DFT results

According to rev-vdW-DF2, SnFBr (C2/m) has an average distance from the Sn site to its first coordination shell of 2.204 Å.
At the r2SCAN level, LaFe$_2$Ga intermetallic (P6$_3$/mmc) (on the lattice of LaFe2Si) shows a B$_0$ of 99 GPa.